DFT results

Task: estimate the r2SCAN on HSE06 geometries result for a defect pair of hafnium-site titanium and an oxygen self-interstitial in monoclinic HfO2 (P2_1/c, no. 14) (charge +1, spin 1/2, about C1 symmetry, nucleus: O with 2 Hf at 2.05 to 2.07 Å and 1 Ti at 2.08 Å, 3.19 Å from the atom with the most spin) (remark: the sign means little, as η is near 1).
Answer: ¹⁷O quadrupolar coupling constant CQ 1.68 MHz